First-principles data

r²SCAN predicts that V3Ge [Pm-3n] (on the lattice of V3Sn) has an electronic DOS in a window of about ±0.2 eV centered on the Fermi energy of 1.338 states/eV per atom.